Computed values

r²SCAN gives Sc4GeS3 in I4/mmm a reflectance at 450 nm of 34 %, a reflectance at 550 nm of 35 %, a reflectance at 633 nm of 32 % and a reflectance at 650 nm of 32 %.
r²SCAN predicts that Hf3Ru5B2 in P4/mbm has a Hf 5d partial density of states at the Fermi level per eV per Hf atom of 0.45, a Ru 4d partial density of states at the Fermi level per eV per Ru atom of 0.65 and a B 2p partial density of states at the Fermi level per eV per B atom of 0.20.
r²SCAN+U predicts that Cu4OF6 in P42/nmc has a n(Cu 3d) per atom summed over filled states of 9.1, a normalized first moment of the occupied Cu 3d projected density of states about the VBM of -2.69 eV, a n(O 2p) per atom summed over filled states of 5.2, a normalized first moment of the occupied O 2p projected density of states about the VBM of -2.63 eV, a n(F 2p) per atom summed over filled states of 5.7 and a normalized first moment of the occupied F 2p projected density of states about the VBM of -2.92 eV.
r²SCAN gives Sc2NiSn2 in C2/m a ρλ along the worst axis of 27.0 ×10⁻¹⁶ Ω m².
r²SCAN predicts that LaAuSi2 in Cmcm has a DOS at EF with SOC of 0.31 per eV per atom.
r²SCAN predicts that Hf2MnAl in P4/mmm has a reflectance at 450 nm of 61 %, a reflectance at 550 nm of 55 %, a reflectance at 633 nm of 55 % and a reflectance at 650 nm of 54 %.
HSE predicts that AgPbBiF6 in P-31c has a calculated energy gap of 4.58 eV.
r²SCAN predicts that TiTaPt2 in P4/mmm has a ρλ along the worst axis of 9.12 ×10⁻¹⁶ Ω m² and a degree of spin polarization of the current of 2 %.